Simulation summary

Calculations on Co$_2$Ni$_2$Zn intermetallic [I4/mmm] with DFT-r2SCAN yield a modulus of rigidity of 91 GPa and a tensile modulus of 236 GPa. Calculations on Ba$_7$S$_3$F$_8$(0001) [R$\bar{3}$m] (against: CdTe) with band alignment (HSE06, as a correction to r2SCAN+rVV10) yield an E$_{CBM}$ − E$_{CBM}$(CdTe) for the most stable facet in HSE06 of 3.65 eV, a VBO for holes coming from CdTe (HSE06, most stable face) of -0.74 eV and a lowest carrier injection barrier from CdTe calculated with the HSE06 hybrid functional of -0.74 eV. Calculations on V2SiO4 [Fd-3m] (double counting: following, kelvin: 600) with r2SCAN+DMFT at 600 K yield a magnetic-ion character at the poorer band edge in DMFT, set to 0 if gapless or if a wide band determines the gap of 90 %. Calculations on Na2PtSi [I4/mmm] with r2SCAN+rVV10 yield a formation enthalpy of 0.05 eV atom⁻¹. With DFT-r2SCAN, we obtain for TaHfBaRbO$_6$ [Cmcm] a D$_{calc}$ of 7.55 g cm⁻³, an energy above the convex hull of competing phases of 53 meV per atom and a cohesive energy of 6.64 eV atom⁻¹. With DFT-HSE06, we obtain for lanthanum gallium telluride (LaGaTe$_2$) [P2$_1$/m] a calculated E$_g$ of 1.55 eV. Calculations on the (10$\bar{2}$) facet of lanthanum selenide (LaSe$_2$) [P2$_1$/c] with r2SCAN+rVV10 yield an E$_{surf}$ of 0.78 J/m2. Calculations on Sn$_4$B$_2$O$_{11}$ [P2] with DFT-r2SCAN yield a net spin moment of 0.00 Bohr magnetons per atom. Calculations on BeAs$_2$O$_6$ [C2] with DFT-HSE06 yield a calculated E$_g$ of 5.25 eV. Calculations on TlPO$_3$ [P2$_1$/c] with DFT-HSE06 yield a calculated direct gap E$_g$^dir of 5.45 eV, a bandgap calculated with spin–orbit coupling (SOC) of 5.14 eV, a D$_{calc}$ of 5.16 g cm⁻³ and an energy above the convex hull of competing phases of -115 meV per atom. Calculations on gallium tin tantalum oxide (GaSnTaO$_6$) [P4$_2$nm] with DFT-HSE06 yield a calculated E$_g$ of 3.95 eV. In experiments on Mg2SiO4 (Pnma), the density is 3.21 g/cm³ (orthorhombic, 298 K). With DFT-r2SCAN, we obtain for alpha-Mg$_2$SiO$_4$ a D$_{calc}$ of 3.25 g cm⁻³, an energy above the convex hull of competing phases of -27 meV per atom and a cohesive energy of 5.85 eV atom⁻¹.